DFT results

Within r²SCAN, MgHg6S7 (space group R3m, no. 160) (remark: doubtful: the gap is so narrow that the bands may be crossed or inverted) is found to have a computed E_g of 0.1 eV.
Within GGA-PBEsol, ordered Mg0.6Zn0.4Te (space group Cm, no. 8) (lattice fixed to that of Cd3Zn2Te5) is found to have a computed E_g of 1.7 eV.
Within PBEsol+U+D3(BJ)-ATM, La6UO12 (space group R-3) is found to have a computed E_g of 3.0 eV.
BaIrCu2 (space group R-3m, no. 166) (lattice fixed to that of BaNiCu2) was studied in v2-sregTM, where its computed E_g equals 0.0 eV.